Simulation summary

Formula & System & Theory & Remark & Energy relative to the bulk wurtzite (P63mc) phase and free H2O at 0 K [meV per cation] & Energy of the crystal that it was cut from relative to the bulk wurtzite (P63mc) phase [meV per cation] \\
\hline
cubic ZnO (100) slab model (rock salt, Fm-3m, 8 cation layers, no substrate) & cell: 2×2, cell area: 36 Å², H$_{2}$O uptake: 4 per face per cell & PBEsol on r2SCAN+rVV10 geometries & not checked against measurements & 135.2 & 226.5 \\